{"formula": "WGe2 (tungsten digermanide)", "sg": "I4/mmm", "xc": "r²SCAN", "DOS near EF (about ±0.2 eV) [states/eV per atom]": 0.238, "average band velocity magnitude at EF [10⁵ m/s]": 4.635}
{"formula": "HfMo (010) surface", "sg": "Cmmm", "case": "d_slab = 12.3 Å", "xc": "PBE", "DOS near EF (about ±0.2 eV) [states/eV per atom]": 1.017}